DFT results

Q: What does HSE06@PBE give for a 2D sheet of AlBSb2?
A: The calculated smallest direct gap is 1.542 eV.

Q: What does PBEsol give for Sc5GaN6 in P4/mmm (ε_biax = -2% in the (001) plane)?
A: The volume is 10.7 Å³ per atom.

Task: estimate the PBEsol result for Y2HfTiO7 in Cm (ε_biax = -2% in the (010) plane).
Answer: calculated smallest direct gap 4.273 eV

Q: What does MACE-MPA-0 (machine-learned potential) give for Ta2Ru2PtCo3 in C2/m?
A: The bulk modulus is 263 GPa.